DFT results

* monoclinic Nb2Mg2O7(110) surface (C2/m), 15.5 Å film: HSE electron affinity (EA) 3.67 eV
* SnGe2 (C2/m), (001) surface, 8.2 Å film, hydrogen-capped: HSE (remark: doubtful: this k-mesh is coarse for a metal) electron affinity (EA) 3.54 eV
* rhombohedral Hg3CdTe4(11-20) surface (R3m), 11.5 Å film: LDA electron affinity (EA) 4.36 eV
* orthorhombic bismuth trifluoride(001) surface (Cmcm), 10.9 Å film: GGA-PBEsol electron affinity (EA) 3.72 eV
* lithium chloride, (110) slab, about 12 Å thick, with Cu for the outermost Li: N12-SX electron affinity (EA) 3.01 eV
* tetragonal AgK4Cl5(100) surface (I4), 14.3 Å film: sX-LDA electron affinity (EA) 2.21 eV
* tetragonal PdCs2H4(100) surface (P42/mnm), 15.3 Å film: HSE electron affinity (EA) 0.90 eV
* monoclinic SnZrSr2O6(010) surface (P21/c), 8.7 Å film: r2SCAN+D3(BJ)-ATM electron affinity (EA) 3.07 eV